compound; symmetry; system; method; remark; initial-state B 1s core-level binding-energy shift relative to the perfect crystal (single atom 2.9 Å from the defect center, lower value of the 2 inequivalent sites at that distance) [eV]; initial-state B 1s core-level binding energy shift relative to the pristine crystal for an atom 2.9 Å from the defect center (higher value of 2 inequivalent site types at that distance) [eV]; B 1s E_B(defective) − E_B(pristine) in the initial-state picture for an atom 3.0 Å from the defect centre [eV]; B 1s E_B(defective) − E_B(pristine) in the initial-state picture for an atom 3.3 Å from the defect centre [eV]; B 1s E_B(defective) − E_B(pristine) in the initial-state picture for an atom 3.5 Å from the defect centre [eV]
h-BN; P63/mmc; B on N's site next to C on N's site, at the measured lattice, charge +3; r²SCAN; such values missed their lab check, which had only other elements; 3.09; 3.16; 3.10; 3.05; 3.10